Computed values

InGaZnO4 with an amorphous structure, O atom (bonded to 3 In and 1 Ga; 3.48 Å from the defect) at an O vacancy holding one H (charge -1; as H on metal; the missing O was bonded to 1 In, 1 Ga and 2 Zn; nearest metals Zn at 1.9 Å, Zn at 2.1 Å, In at 2.7 Å, Ga at 2.7 Å and Zn at 3.1 Å) / HSE06 on r2SCAN geometries (remark: such values missed their lab check; a learned potential made the glass; metals trap two of the electrons, and in HSE06 such forms are almost never as stable as charge +1) / ¹⁷O C_Q: 2.43 MHz
a-SiO2 with a surface OH coverage of 4.1 per nm², reaction C6H12BO3* + H* → C6H13BO3 at a full inhibitor layer of pinacolborane (bound by HBpin + H* → BC6H12O2* + H2; 2.8 per nm²), 1.45 nm² cell / r2SCAN+rVV10 (remark: this method missed its lab check on layers' densities and losses; one patch of a glass that a learned potential made; the reference surface relaxed to a lower form; the slab has a lower form) / activation energy barrier: 1.79 eV / energy of reaction to the adsorbed products: 1.51 eV / energy of reaction to the separated products: 2.21 eV / product desorption energy: 0.71 eV